Ru3Pt in P63/mmc, Cu substitutional on Ru, on 1 of 18 sublattice sites | GGA-PBEsol | DOS within ~0.4 eV of EF: 1.067 states/eV per atom
LaFeRuGe2 in I-4m2, neutral Ge monovacancy, supercell size: 25 atoms | r2SCAN meta-GGA | DOS within ~0.4 eV of EF: 0.690 states/eV per atom | spin polarization near the Fermi level: -8.07 % | M_tot per cell: 10.16 μB | maximum local spin moment: 2.661 μB
Ca2MnIr4P3 in P-4m2, Cu substituting for Ir (site 2 of 3), 12.5% Cu | r2SCAN+rVV10 (remark: not the ground state) | DOS within ~0.4 eV of EF: 0.495 states/eV per atom | spin polarization near the Fermi level: -0.89 % | M_tot per cell: 7.417 μB | maximum local spin moment: 3.592 μB
In3AlN3P in P3m1, O substitutional on N (next to 1 Al), on 1 of 12 sublattice sites | GGA-PBEsol | DOS within ~0.4 eV of EF: 0.134 states/eV per atom